r2SCAN+rVV10 with HSE06 band edges run on I41md TaP(101) on Pnma YScO3(001) (remark: this method failed a lab check: a barrier's change between two metals on one substrate) finished: electron injection barrier = 2.77 eV, hole injection barrier = 3.53 eV